First-principles data

Ca6Si2O (space group P21/c), Hf substituting for Ca (site 1 of 3), 1 in 24
functional: GGA-PBEsol
remark: doubtful: the moment doesn't fit the electron count, so bands are partly filled on this k-mesh
total magnetic moment per cell: 0.604 μ_B
largest local magnetic moment (spin contribution): 0.087 μ_B

monoclinic Ge$_3$Si (space group P2$_1$/m, monoclinic), P$_\text{Ge}$ (site 1 of 3), 1/48 substitution
functional: r²SCAN
theoretical HOMO-LUMO energy gap ΔE$_{HL}$: 0.000 eV

RbKBi2O4 (space group C2), (100) surface, 16.3 Å film
functional: HISS+SOC
electron affinity (EA): 2.74 eV

hexagonal Ta$_2$Co$_3$Si (space group P6$_3$/mmc, hexagonal)
functional: HISS
theoretical energy band gap: 0.00 eV

monoclinic Sc$_8$C$_2$O (space group C2/m, monoclinic), C$_\text{i}^{0}$, supercell of 33 atoms
functional: HSE06
N(E) within ~0.4 eV of E$_F$: 0.660 states/eV per atom

orthorhombic HfZr$_5$VSb$_2$ (space group Amm2, orthorhombic)
functional: MACE-MPA-0 (machine-learned potential)
V/N: 21.6 Å³/atom

Ta$_3$AlC$_2$ MAX phase, Mg$_\text{Al}$, 1/8 substitution
functional: SCAN+rVV10
remark: doubtful: it includes the strain energy of another functional's geometry
substitution energy E$_{sub}$: 0.94 eV

tetragonal Co$_2$Ni$_3$Cu$_2$ (space group I4mm, tetragonal), Ni$_\text{Cu}^{0}$ (next to 8 Cu and 4 Ni), supercell of 35 atoms
functional: r²SCAN
N(E) within ~0.4 eV of E$_F$: 0.826 states/eV per atom
spin polarisation in the vicinity of the Fermi level: -63.86 %
total magnetic moment per cell: 28.8 μ_B
largest local magnetic moment (spin contribution): 1.983 μ_B